Calculated properties

Zn16(O2)2(OH)15F13 (P1) / r²SCAN / atomic volume: 9 Å³ per atom
Ba3Sb2O8 (R-3m) / r²SCAN / atomic volume: 18 Å³ per atom
Bi6S5Se2Te4Zn2 (P-3m1) / r2SCAN+rVV10 / atomic volume: 28 Å³ per atom
LiSr2AsSe (P63/mmc) / r2SCAN+rVV10 / atomic volume: 26 Å³ per atom